compound  symmetry  functional  remark  result
trigonal Cd₂HgTe₆Zn₃  P3m1  PBEsol  without LO-TO splitting  highest optical phonon frequency at Γ 189 1/cm
monoclinic AsBGa₂InP₃  Cm  PBEsol  doubtful: the gap is so narrow that the bands may be inverted  hole effective mass m_h* harmonically averaged over directions 0.158 m₀